Formula  Symmetry  System  Theory  Result
Fe2ZrSi2  I4/mmm  -  DFT (r2SCAN)  density of states within about 0.2 eV of the Fermi energy 0.701 states/eV per atom
cubic vanadium nitride  -  at 12 GPa  rSCAN  density of states within about 0.2 eV of the Fermi energy 0.764 states/eV per atom; avg. Fermi velocity vF 4.679 10⁵ m/s
cobalt platinum nickel silicide CoPtNiSi6  P3m1, #156  -  hybrid DFT (HSE06)  density of states within about 0.2 eV of the Fermi energy 0.124 states/eV per atom
chromium iron gallium nitride Cr2FeGaN  P4/mmm, #123  -  DFT (r2SCAN)  density of states within about 0.2 eV of the Fermi energy 0.690 states/eV per atom; spin polarization P close to the Fermi level 13.96 %; G_VRH 58.64 GPa; E_VRH 147.2 GPa; c11 169.1 GPa; c12 30.21 GPa
WRu8 intermetallic  I4/mmm, #139  -  LAK  density of states within about 0.2 eV of the Fermi energy 1.041 states/eV per atom
TaW5Nb intermetallic  Fmm2, #42  -  GAM  density of states within about 0.2 eV of the Fermi energy 0.434 states/eV per atom
FePd5 intermetallic  R32, #155  -  DFT (PBEsol)  density of states within about 0.2 eV of the Fermi energy 0.858 states/eV per atom; spin polarization P close to the Fermi level -49.83 %; maximum site-projected spin moment 3.276 μB
MnFe2In  P4/mmm  -  hybrid DFT (HSE06)  density of states within about 0.2 eV of the Fermi energy 0.409 states/eV per atom; spin polarization P close to the Fermi level -43.46 %; maximum site-projected spin moment 4.114 μB
Be1 Hg1 N4 Si2  C222, #21  -  DFT (r2SCAN)  density of states within about 0.2 eV of the Fermi energy 0.173 states/eV per atom
MoRu2Zn intermetallic  Fm-3m, #225  -  HSEsol  density of states within about 0.2 eV of the Fermi energy 0.119 states/eV per atom; G_VRH 128.6 GPa; E_VRH 336.5 GPa; c11 440.5 GPa; c12 219.1 GPa; c44 142.1 GPa
tetragonal yttrium disilicide  -  +0.5% biaxial strain in the (110) plane  DFT (PBEsol)  density of states within about 0.2 eV of the Fermi energy 0.405 states/eV per atom; strain energy per atom 0.544 meV atom⁻¹; average in-plane stress (tensile positive) 0.929 GPa
CuAuIn3 intermetallic  P2/m, #10  -  DFT (r2SCAN)  density of states within about 0.2 eV of the Fermi energy 0.360 states/eV per atom
Co4Ni intermetallic  Immm, #71  +1.6% biaxial strain in the (100) plane, other dimensions held  DFT (r2SCAN)  density of states within about 0.2 eV of the Fermi energy 0.888 states/eV per atom; spin polarization P close to the Fermi level -69.71 %; maximum site-projected spin moment 1.950 μB
Ce4 Ir1 S2 Se1  P2/m, #10  on the lattice of La4IrSeS2  PBEsol+SOC  density of states within about 0.2 eV of the Fermi energy 3.965 states/eV per atom; maximum site-projected spin moment 0.722 μB; maximum on-site orbital magnetic moment (absolute value) 0.682 μB
B1 O4 W1  I-4, #82  -  WC  density of states within about 0.2 eV of the Fermi energy 0.708 states/eV per atom
FePd7 intermetallic  I4/mmm, #139  -  DFT (PBEsol)  density of states within about 0.2 eV of the Fermi energy 1.067 states/eV per atom; spin polarization P close to the Fermi level -22.60 %; maximum site-projected spin moment 3.340 μB
ZrCu4Cd intermetallic  F-43m, #216  -  SCAN  density of states within about 0.2 eV of the Fermi energy 0.189 states/eV per atom
scandium diboride (ScB2)  C2/m, #12  on the lattice of ScC2  SCAN+rVV10  density of states within about 0.2 eV of the Fermi energy 0.377 states/eV per atom
Nb6PdGa intermetallic  Pm-3, #200  -  DFT-LDA  density of states within about 0.2 eV of the Fermi energy 1.540 states/eV per atom
Mo1 S2 Te2 Ti1  P3m1, #156  on the lattice of ZrMoS2Te2  DFT-LDA  density of states within about 0.2 eV of the Fermi energy 0.482 states/eV per atom
Cu1 Ge2 S3  P-3m1, #164  -  WC  density of states within about 0.2 eV of the Fermi energy 0.368 states/eV per atom
Hf3Zr3VBi2 intermetallic  P-62m, #189  -  r²SCAN+SOC  density of states within about 0.2 eV of the Fermi energy 0.794 states/eV per atom
As1 Se1 Ta1  Immm, #71  on the lattice of TaAsTe  vdW-DF3-opt1  density of states within about 0.2 eV of the Fermi energy 0.520 states/eV per atom
TaIr2In  P4/mmm  -  v2-sregTM  density of states within about 0.2 eV of the Fermi energy 0.745 states/eV per atom; avg. Fermi velocity vF 3.976 10⁵ m/s